Computed values

At the PBE0-D3(BJ)//ωB97X-D3(BJ) level, the gas-phase dissociative electron attachment e⁻ + GaHMe → GaMe + H⁻ (remark: not checked against measurements) shows a thermochemical threshold at 0 K of 1.02 eV. At the RPBE//r2SCAN+rVV10 level, the ligand transfer F* + Zn(CH3)2 → CH3* + ZnF(CH3), which hands CH3 to a top Al atom (originally bonded to 6 F) on α-AlF3(01-12) at its sixfold-coordinated site (1.92 nm² supercell) (remark: r2SCAN+rVV10 missed its lab check on barriers; a higher saddle may lie on the way; a lower path may exist; the barrier may be largely the molecule's release from another site; the saddle may be that of another motion) shows a forward activation barrier starting from the adsorbed reactant of 1.79 eV, a transition-state energy relative to the separated reactants of 1.69 eV, a reverse reaction barrier with the products still adsorbed of -0.21 eV and an overall barrier including desorption (largest rise from any state to a later one) of 2.00 eV. At the r2SCAN+rVV10 level, a single Ir adatom on Cu(100) under 3% of biaxial tension (remark: not checked against measurements) shows an activation energy for adatom hopping along the easiest direction of 1.202 eV and an exchange diffusion barrier with a surface atom of 0.388 eV. According to PBE0-D3(BJ)//ωB97X-D3(BJ), gaseous LuF3 (name: lutetium trifluoride) (remark: not checked against measurements) has a vertical IE of 12.99 eV, an adiabatic ionization energy of 12.33 eV, a VEA of 1.06 eV, an electron affinity (adiabatic) of 1.27 eV and an anion VDE of 1.47 eV.